- tetragonal Mo5Si3(100) on trigonal ZrTe2(0001): r2SCAN+rVV10 work of separation 1.34 J/m², shortest distance across 2.67 Å, contact potential -0.75 eV
- a-Si0.9La0.1O1.42N0.35/GaAs interface: r2SCAN with hybrid band edges (remark: a learned potential made the glass; this method failed its lab check) electron barrier 3.13 eV, hole barrier 2.609 eV